Simulation summary

Task: estimate the DFT (r2SCAN) result for a neutral sodium interstitial (Na<sub>i</sub>) in Na<sub>5</sub>H<sub>4</sub>F (R-3m, #166) (30-atom simulation cell).
Answer: max. displacement of host atoms 1.393 Å

Task: estimate the DFT (LDA) result for Zr<sub>4</sub>PtCu (P4/mmm, #123).
Answer: density of states within about 0.4 eV of the Fermi energy 0.744 states/eV per atom

Task: estimate the MACE-MPA-0 (machine-learned potential) result for ZnGe2O5 (C2/c).
Answer: polycrystalline shear modulus in the Voigt-Reuss-Hill approximation 58.17 GPa, modulus of elasticity (Hill average) 153.7 GPa, maximum zone-centre vibrational frequency of the computational cell 802.1 cm⁻¹, Poisson's ratio from the Hill-averaged bulk and shear moduli 0.321, longitudinal acoustic velocity (polycrystalline average) 6.560 km/s and polycrystalline transverse sound velocity 3.369 km/s

Q: What does DFT (PBEsol) give for MnPt<sub>2</sub>Al<sub>4</sub>(0001) surface (R-3m, #166) (13.5 Å slab)?
A: The E<sub>vac</sub> − E<sub>F</sub> is 4.41 eV.

Task: estimate the DFT (r2SCAN) result for YScN<sub>2</sub> (C2/m, #12).
Answer: volume 13.1 Å³/atom

Task: estimate the DFT (PBEsol) result for Nb<sub>5</sub>VCr<sub>2</sub> (C2, #5).
Answer: compression modulus 197 GPa

Task: estimate the hybrid DFT (HSE06) result for a neutral missing antimony atom (V<sub>Sb</sub>) in Sr<sub>2</sub>LaSbO<sub>6</sub> (P2<sub>1</sub>/c, #14) (40-atom supercell, referenced to the pure elements) (remark: doubtful: it includes the strain energy of another functional's geometry).
Answer: E<sub>form</sub> 14.46 eV

Q: What does HSE12s give for perovskite YVO<sub>3</sub>(001) surface (Pnma, #62) (10.4 Å slab)?
A: The net magnetic moment μ is 0.40 Bohr magnetons per atom.

Q: What does vdW-DF-cx give for Sr<sub>2</sub>Rh<sub>3</sub>Pt (R-3m, #166)?
A: The density of states within about 0.4 eV of the Fermi energy is 0.960 states/eV per atom.

Q: What does PET-OMat-S (machine-learned potential) give for ScBi<sub>2</sub>S<sub>4</sub>Cl (C2/m, #12)?
A: The compression modulus is 30 GPa.

Q: What does SevenNet-0 (machine-learned potential) give for germanium incorporated on the scandium sublattice (Ge<sub>Sc</sub>) in wolframite-type ScTaO<sub>4</sub> (1/4 substitution)?
A: The substitution energy E<sub>sub</sub> is 6.59 eV.

Q: What does DFT (r2SCAN) give for the (110) surface of HgPb2Br4 (C2/m) (12.7 Å film)?
A: The ionisation energy is 6.13 eV.